First-principles data

Task: estimate the HSE06 at r²SCAN's lattice result for C on Si's site next to Ge on Si's site in β-Si3N4 (space group P63/m) (charge -1, C1 symmetry) (remark: the defect has a further local mode, which wasn't calculated).
Answer: ⟨d(C–N)⟩ over 3 N neighbors of the defect C 1.440 Å